formula	case	theory	result
H-passivated Si(111)	neutral N atom on Si's site, 1.15 nm² supercell	r²SCAN+rVV10	mean length of the N atom's bonds to the host (in the eighth atomic layer) 1.85 Å; mean nitrogen–host bond length in the top atomic layer without the H on that site 1.86 Å
bare InP(110)	neutral N atom on P's site, 1.47 nm² supercell	r²SCAN+rVV10	average N–host bond length in the topmost atomic layer 2.11 Å; average nitrogen–host bond length (nitrogen in the second atomic layer) 2.22 Å; average nitrogen–host bond length (nitrogen in the third atomic layer) 2.24 Å; mean length of the N atom's bonds to the host in the fourth atomic layer 2.23 Å; average N–host bond length for N in the sixth atomic layer 2.24 Å